Within r2SCAN+rVV10, the band of the C-C stretch of CH bonded to two C and Ru (mixed with the bend of CH bonded to two C and Ru; the 3rd highest in wavenumber of 3 such; one mode per cell) at the reacting site before the step C5H5* → C5H4* + H* (earlier: Cp is adsorbed alone) on pristine Ru(0001) (simulation cell of 1.0 nm²) (remark: such values missed their lab check in r2SCAN+rVV10) is found to have a harmonic frequency ω of 940 cm⁻¹ and a harmonic wavenumber ν̃ of the deuterated analogue (D instead of H) of 733 cm⁻¹. substitutional lanthanum (La_Al) near the interface in an amorphous Al₂O₃-on-InGa₃Zn₂O₈ stack, both layers amorphous (0.4 Å from interface 1 in a-InGa₃Zn₂O₈, coordinated by 5 O) was studied in r2SCAN (remark: one site in one model; the glass itself may hold the carrier; includes a wider rearrangement of the stack; involves a charge at which the stack's own anions bond to each other; not converged with the cell's size), where its Fermi level above the amorphous InGa₃Zn₂O₈ VBM at which charge states +2 and 0 have equal formation energy equals 0.72 eV. A neutral S atom on N's site in clean GaN (112̄0) (surface supercell of 1.14 nm²) was studied in rev-vdW-DF2//r2SCAN+rVV10 (remark: r2SCAN+rVV10 missed its lab check; may include the trapping of the dopant's carrier), where its E_seg from atomic layer 5 to the outermost atomic layer (negative if favourable) equals -2.32 eV, its ΔE_seg, 5th → 2nd atomic layer (< 0 if favourable) equals -0.88 eV, its segregation energy from the fifth to the third atomic layer (negative if favorable) equals -0.33 eV and its energy of segregation from the 5th to the 4th atomic layer (negative when favoured) equals -0.05 eV. Nb on Sr's site in cubic SrTiO3 in Pm-3m was studied in DD-RSH-CAM (remark: less sure for a partly filled d or f shell), where its E(2+/3+) - E_VBM equals 3.05 eV, its E_CBM - E(2+/3+) equals 1.22 eV, its E(+/2+) - E_VBM equals 3.71 eV and its E_CBM - E(+/2+) equals 0.56 eV. cleavage of the Cr(CO)₄(PH₃)–CO bond in gas-phase Cr(CO)₅(PH₃) was studied in PBE0-D3(BJ)//ωB97X-D3(BJ) (remark: not checked against measurements), where its BDE(0 K) equals 1.91 eV. An O atom (bonded to C) of intact adsorbed CO on bare monoclinic ZrO2(-111) (coverage 0.75 per nm²) was studied in r2SCAN ΔSCF on r2SCAN+rVV10 geometries (remark: not checked against measurements; less sure, as electrons probably drifted into a level that the hole pulls down), where its ΔBE(O 1s) vs. O bonded to C in CO(g) equals -2.03 eV and its final-state term of ΔBE(O 1s) vs. gas-phase CO (reference O bonded to C) equals -2.80 eV. Within HSE06, Pt on Ti's site in rutile TiO2 in P42/mnm (charge +1, spin 1/2, about C1 symmetry, nucleus: O with 2 Ti at 1.94 to 2.02 Å and 1 Pt at 1.97 Å, 2.76 Å from the atom with the most spin) is found to have a ¹⁷O A-tensor eigenvalue of smallest magnitude of 3.34 MHz, a ¹⁷O HFC principal value A_ii (second largest in magnitude) of 3.77 MHz, a largest-magnitude principal value of the ¹⁷O hyperfine tensor of -6.92 MHz and a core spin-polarisation contribution to A_iso(¹⁷O) of 2.33 MHz. Si on C's site next to interstitial F in 4H-SiC in P63mc (on the quasi-cubic site of C, net spin 1 μB at charge +2 and 0 μB at charge +1, in a metastable form at charge +2) was studied in r2SCAN (remark: one charge is never the lowest (negative U); one charge would lose its carrier to a band; this method missed its lab check), where its E(+/2+) - E_VBM equals -0.14 eV and its E_CBM - E(+/2+) equals 2.75 eV.